Simulation summary

When orthorhombic Mo3CP in Cmcm is calculated with PET-OMat-S (machine-learned potential), the volume is 12.9 Å³ per atom.

When a film with its surfaces parallel to the (001) planes of InSn2 (about 7 Å thick, with antimony in place of the outermost tin) is calculated with HSE, the vacuum work function is 4.57 eV.

When AgGaO2 (R-3m) is measured, the band gap is 2.38 eV (α, delafossite). We ran HSE on 3R-AgGaO2 and found that its calculated widest DOS gap near the Fermi level EF is 2.054 eV and its calculated electronic gap between occupied and empty levels is 2.054 eV.

We ran HSE on a (100) slab of tetragonal Au4Cu4In in I4/m (4.0-Å-thick slab) and found that its calculated energy gap is 0.00 eV.